compound; symmetry; case; theory; remark; result
Mg in place of Al at the 180° domain wall on (10-10) in wurtzite AlN; -; the zigzag inversion boundary IDB*, charge -1, one defect per 185 Å² of wall, wall moving held flat; LDA on r2SCAN+rVV10 geometries; "not checked against measurements; uncorrected for its images' field, which can attract the wall"; "activation energy for the domain wall to step through the defect (easier direction) 5.431 eV; migration barrier for the domain-wall step through the defect, harder direction 5.635 eV; Ea for domain-wall motion past the defect (overall, easy direction) 5.881 eV; overall barrier to wall passage through the defect, higher-barrier direction 5.881 eV"
Ta2N; P-31m; Ni migration by the vacancy mechanism, on Ta's site, paired with a vacancy of Ta, rich limits set by the pure elements or spontaneous vacancies, ignoring other compounds; DFT (r2SCAN); "this method missed its lab check; diffusion in real samples may be far faster"; "Ea for diffusion, equilibrium cv, Ta-rich 5.48 eV; Ea for diffusion, equilibrium cv, N-rich 3.94 eV"
perovskite SrHfO3; -; (001) film at 0% biaxial strain, space group Pnma, pseudocubic axes a ≤ b; PBEsol on r2SCAN+rVV10 geometries; not checked against measurements; "average Born effective charge of Sr along the a axis 2.53 e; mean Sr BEC along b 2.48 e; mean Z*cc(Sr) 2.53 e; average Born effective charge of Hf along the a axis 5.72 e; mean Hf BEC along b 5.72 e; mean Z*cc(Hf) 5.71 e"
Ru(0001) surface carrying 1.3 adsorbed fluorine atoms per nm², with no termination before adsorption; -; simulation cell with a 0.76 nm² cross-section parallel to the surface; r2SCAN+rVV10; from a provisional projection; "average per-bond ICOHP of a 3-fold ruthenium-coordinated fluorine adatom at an fcc site (F–Ru bonds) -1.36 eV; mean ICOBI per F–Ru bond for F adsorbed in an fcc hollow and coordinated to 3 Ru 0.16"